Calculated properties

## Bi2S3, sheet, +1.2% biaxial strain in its plane
DFT (PBEsol) results
electron affinity χ: 5.51 eV

## CuBr, sheet, on the lattice of CuI
DFT (PBEsol) results
electron affinity χ: 3.73 eV